Simulation summary

Calculations on Te<sub>4</sub>O<sub>9</sub> [R-3, #148] with r2SCAN+rVV10 yield a theoretical monolayer energy gap of 3.39 eV, a theoretical minimum vertical band gap of the free-standing layer of 3.55 eV and a theoretical E<sub>g</sub> (monolayer, with SOC) of 3.38 eV.
With r2SCAN, we obtain for the (011) surface of YAgZrS4 [Imma] (ending in half a plane of Y over Ag, from the bulk band edges) an E<sub>vac</sub> − E<sub>CBM</sub> of 3.34 eV.
Calculations on B on Mg's site next to Na on Mg's site in MgO [Fm-3m] with r2SCAN yield an ε(1-/0) − E<sub>v</sub> of 5.40 eV and an ε(2-/1-) − E<sub>v</sub> of 5.66 eV.
With HSE06, we obtain for the (111) surface of Sr3Sn2O7 [Cmcm] (ending in O over 2 Sr, from the bulk band edges) an E<sub>vac</sub> − E<sub>CBM</sub> of 1.49 eV.
Calculations on a (100)-oriented TiPd<sub>6</sub>In surface [P4/mmm, #123] (TiPd<sub>2</sub>In termination above 4 Pd) with r2SCAN yield a workfunction of 4.38 eV.
With r2SCAN, we obtain for a (001)-oriented SrIn<sub>4</sub> surface [I4/mmm, #139] (Sr termination above In and, on the other side, In termination above 2 In) an averaged surface energy E<sub>surf</sub> of 0.66 J m-2 and an average isotropic surface stress (positive = tensile) of 0.9 N/m.
Calculations on the V<sub>As</sub> defect in SiAs<sub>4</sub>Se<sub>8</sub> [F-43m, #216] with r2SCAN+rVV10 with HSE06 band edges (remark: further charges may be stable) yield a no. of unpaired e⁻ (charge +1) of 0.00, a no. of unpaired e⁻ (charge -1) of 0.00, a no. of unpaired e⁻ (charge -2) of 1 and a no. of unpaired e⁻ (charge -3) of 0.00.
Calculations on a (100)-oriented holmium(III) phosphate surface [I4<sub>1</sub>/amd, #141] (O termination above HoPO<sub>2</sub>) with r2SCAN yield a surface energy γ of 0.80 J m-2.
Calculations on a random alloy of Ni2Ge0.25Fe0.75O4 [Fd-3m] with r2SCAN+U yield a formation energy per atom of -1.39 eV per atom.
Calculations on a (301)-oriented zinc orthosilicate surface [I-42m, #121] (O (out of ZnO) termination above a half layer of O, Zn (out of ZnO) and Si, from the bulk band edges) with r2SCAN yield an ionization potential (IP) of 8.41 eV.
Calculations on the (0001) surface of BaGa4O7 [P63/m] (ending in BaO over Ga and, on the other side, ending in Ga over 3 O) with r2SCAN yield an averaged surface energy E<sub>surf</sub> of 1.08 J m-2, an occupied surface-state energy relative to the VBM of 0.31 eV and an average isotropic surface stress (positive = tensile) of 0.8 N/m.
Calculations on interstitial Be in ZnBeSe2 [I-42d] with r2SCAN with HSE06 band edges (remark: further charges may be stable) yield an emission FWHM at 300 K for hole capture in charge state 0 of 0.52 eV.